Simulation summary

crystal & space group & case & functional & remark & result \\
\hline
Mo2Se3Te & P3m1 & Zr_Mo center (next to 3 Se and 3 Te), 1 in every 8 substituted & rev-vdW-DF2 & doubtful: the moment doesn't fit the electron count, so bands are partly filled on this k-mesh & net spin magnetisation per cell 1.514 μB; max. atomic spin moment m_s 0.243 μB \\
NiAl2O4 & I41/amd & Zr substituting for Ni, 1 in 4 & r²SCAN & - & net spin magnetisation per cell 4 μB \\
Cs2Li3I5 & C2/m & Te_I center (3-fold site), 20% Te substitution & r²SCAN & - & net spin magnetisation per cell 1 μB; max. atomic spin moment m_s 0.490 μB \\
cubic aluminium phosphide & - & Ir_Al center, 1 in every 27 substituted & r2SCAN+D3(BJ)-ATM & doubtful & net spin magnetisation per cell 0.250 μB; max. atomic spin moment m_s 0.080 μB \\
RbSnBi & P63mc & Al substituting for Sn, 1 in 8 & AM05 & doubtful: the moment doesn't fit the electron count, so bands are partly filled on this k-mesh & net spin magnetisation per cell 0.778 μB; max. atomic spin moment m_s 0.344 μB \\
Li4OBr2 & I4/mmm & Pt_Li center (10-fold site), 1 in every 36 substituted & rMS-RPBEl & - & net spin magnetisation per cell 1 μB; max. atomic spin moment m_s 0.592 μB \\
Rb6HgS4 & P63mc & Au_Hg center, 1 in every 4 substituted & vdW-DF-C09 & - & net spin magnetisation per cell 1 μB; max. atomic spin moment m_s 0.272 μB \\
BaCu2O2 & I41/amd & Cd_Cu center, 1 in every 12 substituted & optB86b-vdW & - & net spin magnetisation per cell 0.904 μB; max. atomic spin moment m_s 0.137 μB \\
BeAcGeH & P3m1 & neutral V_H center, 36 atoms per supercell & TASK & - & net spin magnetisation per cell 1.008 μB; max. atomic spin moment m_s 0.083 μB \\
KFeO2 & I-42d & Pb substituting for Fe, 1 in 8 & PBEsol+SOC & - & net spin magnetisation per cell 3.993 μB; max. atomic spin moment m_s 3.465 μB; largest orbital moment magnitude on any atom 0.020 μB \\
Zn6AgTi7O21 & P1 & intermediate pair & PBEsol & doubtful: the cell isn't fully relaxed & net spin magnetisation per cell 2 μB; max. atomic spin moment m_s 0.578 μB; energy change ΔE on forming the pair from isolated defects -0.163 eV \\
Fr4ClBr3 & Pm-3m & Se_Br center, 1 in every 12 substituted & r²SCAN & - & net spin magnetisation per cell 1 μB; max. atomic spin moment m_s 0.862 μB \\